Calculated properties

compound; case; method; remark; result
InGaZnO₄ (amorphous); "O atom (bonded to 1 In and 3 Zn; 3.17 Å from the defect) at an O vacancy (charge +2; the missing O was bonded to 2 Ga and 1 Zn; nearest metals Ga at 2.3 Å, Zn at 2.4 Å, Ga at 2.4 Å, Ga at 3.1 Å and In at 3.5 Å)"; r²SCAN; "such values missed their lab check; a learned potential made the glass; the sign means little, as η is near 1"; "nuclear quadrupole coupling constant C_Q of ¹⁷O 2.70 MHz; quadrupole asymmetry parameter η 0.93"
amorphous InGaO_x (In/Ga = 3/1); "O atom (bonded to 4 In; 2.85 Å from the defect) at an O vacancy (charge +2; the missing O was bonded to 4 In; nearest metals In at 2.3 Å, In at 2.3 Å, In at 2.5 Å, In at 3.0 Å and In at 3.2 Å)"; LAK on r2SCAN geometries; "such values missed their lab check; a learned potential made the glass; includes a lasting rearrangement of the glass; the sign means little, as η is near 1"; nuclear quadrupole coupling constant C_Q of ¹⁷O 3.01 MHz
amorphous In-Ga-Zn oxide (In:Ga:Zn = 5:1:3); "O atom (bonded to 3 In and 1 Zn; 3.74 Å from the defect) at an O vacancy (charge 0; the missing O was bonded to 4 In; nearest metals In at 1.8 Å, In at 2.2 Å, In at 2.3 Å, In at 2.5 Å and In at 3.7 Å)"; LAK on r2SCAN geometries; "such values missed their lab check; a learned potential made the glass"; nuclear quadrupole coupling constant C_Q of ¹⁷O 2.23 MHz
amorphous GaZnO_x (Ga/Zn = 1/1); "O atom (bonded to 1 Ga and 2 Zn; 3.17 Å from the defect) at an O vacancy (charge 0; the missing O was bonded to 1 Ga and 2 Zn; nearest metals Ga at 1.4 Å, Zn at 1.6 Å, Zn at 2.2 Å, Ga at 3.1 Å and Ga at 3.5 Å)"; LAK on r2SCAN geometries; "such values missed their lab check; a learned potential made the glass"; nuclear quadrupole coupling constant C_Q of ¹⁷O 4.10 MHz